Calculated properties

DFT-PBEsol predicts that a (110) superlattice of rutile TiO2 and GeO2 (3 and 1 cation planes in turn, stress-free) (remark: not checked against measurements) has an energy relative to 0.75 rutile TiO2 + 0.25 rutile GeO2 of 16.5 meV per formula unit. HSE06 on r2SCAN+rVV10 geometries predicts that a rutile cell of 8 TiO$_2$ formula units in which germanium replaces 2 of the titanium atoms (one quasi-random cell, stress-free) (remark: not checked against measurements) has an energy relative to 0.75 rutile TiO2 + 0.25 rutile GeO2 of 63.3 meV per formula unit.